First-principles data

Hf₂ZrSe₄Te₂ (Cm, no. 8) by MS-B86bl => density of states N(E) averaged over approximately E_F ± 0.2 eV 0.109 states/eV per atom
Ca₂PtRhSi₂ (P2₁/m, no. 11), +1.5% biaxial strain parallel to (001) by HSE => calculated electronic band gap 0.00 eV
YPd₂Bi (P4/mmm, no. 123), P4/mmm ordering, 33% unlike pairs by SevenNet-0 (machine-learned potential) => volume 21.6 A^3/atom
CoCu (R-3m, no. 166), at p = 10 GPa by r²SCAN-L => net spin moment 0.79 μB/atom